Computed values

formula	space group	case	method	trap level E$_{t}$ − E$_{v}$ (+/0) [eV]	trap depth E$_{c}$ − E$_{t}$ (+/0) [eV]	trap level E$_{t}$ − E$_{v}$ (0/-) [eV]	trap depth E$_{c}$ − E$_{t}$ (0/-) [eV]
Mo$_{3}$Y$_{2}$O$_{12}$	Pba2	H at an interstitial site	r2SCAN with HSE06 band edges	4.15	0.89	4.43	0.60